Simulation summary

| Compound | Symmetry | System | Theory | Remark | Result |
|---|---|---|---|---|---|
| adsorbate-free Cu(100) surface | - | ordered monolayer of the thiol C11H25NS (R-SH → RS* + ½ H2, R = 11-aminoundecyl) | BEEF-vdW on rev-vdW-DF2 geometries | not checked against measurements; without the metal adatoms that real thiolates bind; a small difference, which magnifies errors | incremental reaction energy per added molecule (3.94 → 4.51 nm⁻², negative if exothermic) -2.5 eV; incremental reaction energy per added molecule (4.51 → 5.26 nm⁻², negative if exothermic) -0.6 eV |
| hexagonal La2O3, clean (0001) surface | - | ordered monolayer of the thiol C6H6S (R-SH → RS* + H*, R = phenyl, H* on a surface anion), grafting density 3.74 molecules/nm², 2 per simulation cell | optB88-vdW on rev-vdW-DF2 geometries | not checked against measurements; includes a rearrangement of the surface | SAM formation energy per molecule vs the unfunctionalized surface and gas-phase precursor (negative if exothermic) -1.90 eV |
| gas-phase dissociative electron attachment e⁻ + Hf(NH2)3(NMe2) → Hf(NH2)2(NMe2) + NH2⁻ | - | - | CCSD(T)//ωB97X-D3(BJ) | not checked against measurements | thermochemical threshold Eth(0 K) 3.82 eV |
| 3C-silicon carbide | F-43m, #216 | Pt incorporated on the Si sublattice, 3C polytype, charge 0, spin 1, about Cs symmetry, nucleus: C with 4 Si at 1.88 to 1.89 Å, 4.78 Å from the atom with the most spin, mean of 4 alike | r2SCAN on HSE06 geometries | the ground state is unsure | site spin magnetisation (Voronoi-cell integration) 0.029 electrons |